Computed values

We ran TASK on a Ga vacancy near the interface of Al2O3 on GaN(0001) (0.8 Å into the GaN from interface 1, the Ga face, (0001), of GaN against Al2O3, at a site bonded to 3 N + 1 O) (remark: one site in one model; a metastable level in HSE06; includes a wider rearrangement of the stack; not converged with the cell's size; the same calculation in HSE06 missed its lab check) and found that its trap energy ET − EV for the -1/-2 transition, with respect to the GaN valence band is 1.37 eV.
When N vacancy close to the GaN(1-100)/SiO2 interface (6.2 Å from the interface 2 plane, in GaN, coordinated to 4 Ga) is calculated with TASK (remark: one site in one model; one charge is only metastable; the same calculation in HSE06 missed its lab check), the trap energy ET − EV for the +3/+1 transition, with respect to the GaN valence band is -0.07 eV and the trap energy ET − EV for the +2/+1 transition, with respect to the GaN valence band is -0.14 eV.